Computed values

r²SCAN run on Cd4SSe2Te [Cm] finished: orientationally averaged effective hole mass (harmonic average) = 0.256 m₀
LDA run on Sn2CGe [Pmm2] finished: minimum optical phonon frequency ω_min at the Γ point (imaginary modes negative) = 86.99 cm⁻¹
PET-MAD-S 1.6 (machine-learned potential) run on rock-salt silver(I) chloride finished: heat of formation = -0.64 eV atom⁻¹; vs measured: formation enthalpy -127 kJ/mol, or -0.6581 eV/atom (cubic, 298 K)
GLLB-SC run on CdZn3O4 [P-43m] finished: conduction-band effective mass = 0.19 m₀
r2SCAN+D3(BJ) run on ordered Mg2Si0.5Ge0.5 [P4/mmm] finished: cell volume per atom = 20.9 Å3/atom
SevenNet-0 (machine-learned potential) run on Ge2Si9C [P3m1], biaxially strained by +1.6% in the (0001) plane, cell otherwise fixed finished: energy relative to the unstrained structure = 5.107 meV per atom, average of the two in-plane principal stresses (tension taken as positive) = 2.575 GPa
PBE+D3(BJ) run on SnTiS2Se2 [P3m1] finished: mass density = 4.848 g/cm³, mean nearest-neighbour distance = 2.547 angstrom, lattice parameter a = 3.607 angstrom, c-axis length = 11.81 angstrom, mean distance d_avg of the 6 nearest atoms from the Ti site = 2.518 angstrom
PBEsol run on ZnFeCo2 [P4/mmm] finished: density of states within about 0.2 eV of the Fermi energy = 0.653 states/eV per atom, Fermi velocity averaged over the Fermi surface = 2.674 10⁵ m/s, DOS spin polarization near EF = -30.81 %, highest spin moment of any atom = 2.611 Bohr magnetons
GFN1-xTB (tight binding) run on Ti [Fm-3m] finished: shear modulus (VRH average) = 62.96 GPa, isotropic Young's modulus in the Voigt–Reuss–Hill (VRH) scheme = 166.3 GPa, elastic modulus C11 = 226.2 GPa, elastic modulus C12 = 119.1 GPa, elastic modulus C44 = 70.14 GPa, Poisson's ratio (Voigt–Reuss–Hill average) = 0.321; vs measured: Ti (P63/mmc): Young's modulus 105 GPa (293 K), Poisson's ratio 0.35 (298 K); Ti (α (hcp), P63/mmc): shear modulus 45.6 GPa (293 K)
GW (G0W0 from PBE) run on beta-GaS [P63/mmc] finished: theoretical bandgap energy = 2.33 eV; vs measured: band gap 2.4 eV (approximate)
PBEsol run on Ga5P2AsSb2 [Cm] finished: orientationally averaged effective hole mass (harmonic average) = 0.075 m₀
PBE run on rock-salt AlAs [Fm-3m] finished: mass density = 4.536 g/cm³, mean nearest-neighbour distance = 2.652 angstrom, lattice parameter a = 5.304 angstrom, mean distance d_avg of the 6 nearest atoms from the Al site = 2.652 angstrom; vs measured: AlAs (F-43m): density 3.73 g/cm³ (300 K)